DFT results

At the r²SCAN level, an In atom (bonded to 5 O; 3.94 Å from the defect) at interstitial H (charge +1; as a hydroxyl; nearest metals Ga at 2.4 Å, Ga at 2.6 Å, Zn at 2.6 Å, Zn at 2.9 Å and Ga at 3.0 Å) in a-InGaZnO₄ at a low density of 5.53 g/cm³ (remark: not checked against measurements; a learned potential made the glass; without the cell's charged background, about 0.2 eV higher per unit of positive charge; with the core hole its sign may differ) shows an initial-state In 1s binding-energy shift (relative to its element's mean in the defect-free film) of 0.36 eV and an initial-state In 1s binding-energy shift (relative to the same atom without the defect) of 0.13 eV.